DFT results

Compound & Space group & System & Functional & Remark & Result \\
\hline
Fe$_{2}$SiO$_{4}$ & Fmm2 & +2.25% shear strain between [010] and [100] & DFT (LDA) & doubtful & DOS near E$_{F}$ (about ±0.4 eV) 0.603 states/eV per atom \\
Mo$_{6}$PtAl & P$\bar{4}$m2 & -3% uniaxial strain along [100] & DFT (PBE) & - & DOS near E$_{F}$ (about ±0.4 eV) 0.723 states/eV per atom \\
InB$_{5}$N$_{6}$ & P3m1 & - & r²SCAN+D3(BJ) & - & DOS near E$_{F}$ (about ±0.4 eV) 0.132 states/eV per atom \\
AgAlTe2O8 & P2/c & on the lattice of AgAlW2O8 & DFT (r2SCAN) & - & DOS near E$_{F}$ (about ±0.4 eV) 0.232 states/eV per atom \\
Ta2NbC3 & C2/m & C2/m order & DFT (PBEsol) & - & DOS near E$_{F}$ (about ±0.4 eV) 0.333 states/eV per atom \\
HfZr2Nb2O10 & R-3m & -2% biaxial strain in the (0001) plane & vdW-DF-C09 & doubtful & DOS near E$_{F}$ (about ±0.4 eV) 0.505 states/eV per atom \\
CoNi$_{3}$Si$_{8}$ & Pm$\bar{3}$m & -1.5% biaxial strain in the (001) plane & DFT (PBEsol) & doubtful & DOS near E$_{F}$ (about ±0.4 eV) 0.166 states/eV per atom \\
ZrW3C2 & P63/mmc & - & DFT (PBE) & - & DOS near E$_{F}$ (about ±0.4 eV) 0.702 states/eV per atom \\
La$_{2}$Ru$_{6}$InSi$_{3}$ & Pmm2 & +3% uniaxial strain along [001], other dimensions held & DFT (PBE) & - & DOS near E$_{F}$ (about ±0.4 eV) 0.827 states/eV per atom \\
W3ReS8 & P-6m2 & - & r²SCAN+rVV10 & - & DOS near E$_{F}$ (about ±0.4 eV) 0.236 states/eV per atom \\
Sb & R$\bar{3}$m & started as P21/m & PBE+D3(BJ) & doubtful & DOS near E$_{F}$ (about ±0.4 eV) 0.424 states/eV per atom; total-energy difference E − E_Pm$\bar{3}$m 9.43 meV atom⁻¹ \\
ZrWNi & Imma & spins alternating (001) planes & DFT (r2SCAN) & - & DOS near E$_{F}$ (about ±0.4 eV) 1.076 states/eV per atom; largest local magnetic moment (spin contribution) 0.337 μB; energy with respect to the ferromagnetically initialized state 24.68 meV per Ni atom \\
La$_{2}$NiTi$_{3}$O$_{10}$ & I$\bar{4}$m2 & +1.5% biaxial strain in the (110) plane & DFT (PBE) & - & DOS near E$_{F}$ (about ±0.4 eV) 0.163 states/eV per atom \\
Au$_{2}$CuSn$_{3}$ & C2/m & - & DFT (PBE) & - & DOS near E$_{F}$ (about ±0.4 eV) 0.355 states/eV per atom \\
Ti$_{2}$Nb$_{3}$CrN$_{6}$ & Cm & - & DFT (PBEsol) & - & DOS near E$_{F}$ (about ±0.4 eV) 0.502 states/eV per atom; electron spin polarization in an energy window around E$_{F}$ 6.67 %; largest local magnetic moment (spin contribution) 2.203 μB \\
Sc & Im$\bar{3}$m & - & DFT (PBEsol) & - & DOS near E$_{F}$ (about ±0.4 eV) 2.221 states/eV per atom; energy relative to hcp 112.4 meV atom⁻¹ \\